Simulation summary

Q: What does r2SCAN give for Hf4TiZn5 (space group P4/mmm)?
A: The density of states at the Fermi level with spin-orbit coupling is 0.24 per eV per atom and the cohesive energy E_c including the spin-orbit interaction is 3.84 eV per atom.

Task: estimate the r²SCAN+U result for Ba2FePtO6 (space group Fm-3m).
Answer: density of states at the Fermi level with spin-orbit coupling 0.36 per eV per atom